First-principles data

compound	space group	case	theory	remark	result
Pt5CuP	P4/mmm	-	PBEsol	-	enthalpy of formation -0.26 eV atom⁻¹
RuAlCo	Pmm2	-	PET-OMat-S (machine-learned potential)	not the ground state; without LO-TO splitting	highest Γ-point phonon frequency 373 cm-1
Gd3SbO7	Cmcm	-	MACE-MPA-0 (machine-learned potential)	-	cell volume per atom 14.0 Å³ per atom
Ru2PtNiAl4	P4mm	-	HSE06	-	lowest q = 0 optical phonon frequency ν_opt (minus sign if imaginary) 75.87 cm-1
Ba2Sc2O5	C2/m	-	r2SCAN	-	cell volume per atom 16.6 Å³ per atom
SrCd2P2	P-3m1	-	MACE-MPA-0 (machine-learned potential)	-	cell volume per atom 24.4 Å³ per atom
NbGe2O6	P-31m	-	TPSS	-	mean density of states in a window of roughly ±0.2 eV centred on EF 0.370 states/eV per atom
RhCo2Cu2Al5	C2/m	-	TM	-	mean density of states in a window of roughly ±0.2 eV centred on EF 0.476 states/eV per atom
GeSc2Te4	I-4m2	-	r²SCAN+rVV10	-	cell volume per atom 28.8 Å³ per atom
BaCu4P2	R-3m	biaxially strained by -2% in the (0001) plane	HSE06	-	mean density of states in a window of roughly ±0.2 eV centred on EF 0.165 states/eV per atom
Cs2NiF5	P4/mmm	-	HISS	-	cell volume per atom 21.0 Å³ per atom
MgMoN2	P63/mmc	+3% shear strain between [11-20] and [0001]	HSE06	-	calculated minimum direct energy gap 2.443 eV; optical transition energy (median) 6.252 eV; energy difference ΔE with respect to the unstrained lattice 4.999 meV/atom; tangential stress 5.603 GPa
RbKNaAs	P63mc	-	PBEsol	without LO-TO splitting	highest Γ-point phonon frequency 157 cm-1
CsRb2MnO4	I-4	at the lattice parameters of CsRb2ReO4	PBEsol+SOC	-	total magnetic moment per atom 0.25 Bohr magnetons per atom
Hf2Nb2WC5	R3m	-	MACE-MPA-0 (machine-learned potential)	-	cell volume per atom 11.6 Å³ per atom
CH3Cl3Sn	Pnma	pressurized to 1 GPa	vdW-DF-cx	-	effective mass of electrons 0.79 m_0
Pu2Pt2Ge	P4/mbm	-	PET-OMat-S (machine-learned potential)	not the ground state	enthalpy of formation -0.78 eV atom⁻¹
IrNi7Ge4	P-3m1	-	SevenNet-0 (machine-learned potential)	-	lowest q = 0 optical phonon frequency ν_opt (minus sign if imaginary) 28.64 cm-1
ordered Mo3Sn0.5Si0.5	P4/mmm	-	r²SCAN+rVV10+SOC	-	cell volume per atom 15.6 Å³ per atom
HfSiCSn	Pmm2	-	MACE-MPA-0 (machine-learned potential)	-	cell volume per atom 18.8 Å³ per atom
Cu2SrSnSe4	I-42m	-	HSE06	-	calculated VBM–CBM gap 1.15 eV
MgHg3STe3	R3m	at the lattice parameters of MgCd3STe3	PBEsol	-	calculated VBM–CBM gap 0.00 eV
NbRuCo4	F-43m	-	TM	-	mean density of states in a window of roughly ±0.2 eV centred on EF 1.094 states/eV per atom; DOS spin polarization near EF -45.92 %; largest atomic spin magnetic moment 1.523 Bohr magnetons
Hf2ZrSnS8	P-1	ordered P-1 structure	r²SCAN+D3(BJ)	-	directionally averaged hole effective mass (harmonic mean) 0.820 m_0; ΔE vs. C2/m order 2.390 meV/atom